DFT results

Compound  Space group  System  Method  Remark  Result
Ti–F bond cleavage (TiF* → Ti* + F*) on Si-terminated C49-TiSi2(021) in the a < c < b axis setting  -  -  harmonic transition-state theory on rev-vdW-DF2  this method missed its lab check on barriers  log10(k1/s⁻¹), forward step, T = 200 °C 1.2; log10(k1/s⁻¹), forward step, T = 300 °C 3.1; log10(k1/s⁻¹), forward step, T = 400 °C 4.5; log10 of the reverse rate constant in s⁻¹ at 300 °C, per site at unit coverages 11.5
CoSi2  Fm-3m  fluorite-type structure, under a constant hydrostatic tension of 2 GPa, in tension along [111], other stresses relaxed, stress and strain counted from the hydrostatic state  DFT-r2SCAN  the structure may change to another form before the highest stress; past the first instability in r2SCAN  minimum acoustic wave modulus ρv_min² (25% strain in tension) 34.3 GPa; minimum acoustic wave modulus ρv_min² (30% strain in tension) 27.5 GPa
Σ5 (001) twist grain boundary in bcc Fe  -  -  DFT-r2SCAN  not checked against measurements; r2SCAN probably overstates its magnetism  ideal work of separation referenced to relaxed pristine surfaces 3.46 J/m2
amorphous In-Zn-O with In:Zn = 1:5  -  H atom (neighbours Zn at 1.70 Å (which has 3 O), In at 1.98 Å (4 O); nearest O at 2.54 and 2.55 Å) at an O vacancy holding one H (charge +1; as H on metal; the missing O was bonded to 1 In and 4 Zn; nearest metals Zn at 1.8 Å, Zn at 2.2 Å, In at 2.2 Å, Zn at 2.6 Å and Zn at 2.7 Å)  HSE06 on r2SCAN geometries  such values missed their lab check, which had only other elements; a learned potential made the glass  quadrupolar coupling C_Q(²H) 0.062 MHz; electric-field-gradient (EFG) asymmetry η 0.12